formula  method  remark  log10(k<sub>1</sub>/s⁻¹), forward step, T = 200 °C  log10(k<sub>1</sub>/s⁻¹), forward step, T = 300 °C  log10(k<sub>1</sub>/s⁻¹), forward step, T = 400 °C  log₁₀(k_−1/s⁻¹), reverse step, per site with θ = 1 for each reacting adsorbate, T = 300 °C
reaction Cu(C2H4)* → Cu* + C2H4* on Al/Cu-terminated η2-CuAl(001) (axes b < c < a)  harmonic transition-state theory on r²SCAN+rVV10//rev-vdW-DF2  the same calculation in rev-vdW-DF2 missed its lab check on barriers  3.0  4.6  5.7  6.6